[GW (G₀W₀@PBEsol)] TiSnO4 (titanium tin oxide) (space group I4_1md, No. 109): computed E_gap = 3.5 eV
[MACE-MPA-0 (machine-learned potential)] intermetallic Ba5Zn4Ga (space group P4/mmm, No. 123): cell volume per atom = 35 Å³/atom
[r2SCAN] intermetallic Ti12AgIn3 (space group P4/mmm, No. 123), point defect Cd_{In} (site 2 of 2), site fraction 1/6: ΔE_sub = 0.8 eV
[PET-OMat-S (machine-learned potential)] In3Se4 (space group R-3m), Pd substituting for In (3-fold site), 1 in 12 (remark: doubtful: it includes the strain energy of another functional's geometry): ΔE_sub = 0.8 eV
[HSE06+D3] Zn2Cl3Br (space group Pmm2, No. 25): lattice parameter a = 3.732 angstrom, unit-cell edge length b = 3.779 angstrom, cell parameter along the c axis = 11.18 angstrom
[r2SCAN] Co11Pb3Si2 (cobalt lead silicide) (space group P4/mmm, No. 123) (remark: doubtful): cell volume per atom = 13 Å³/atom
[HSE06] intermetallic Y2Pt3ZnGa4 (space group C222, No. 21), point defect Cu_{Pt} (4-fold site), site fraction 1/9: near-Fermi-level density of states (DOS, window half-width ≈ 0.4 eV) = 0.415 states/eV per atom
[r2SCAN] Si2GeC3 (space group Cm, No. 8): calculated density = 4.209 g cm⁻³, avg. NN distance rNN = 1.897 angstrom, lattice parameter a = 31.17 angstrom, unit-cell edge length b = 3.129 angstrom, cell parameter along the c axis = 5.416 angstrom, cell angle beta (conventional cell) = 100.0 deg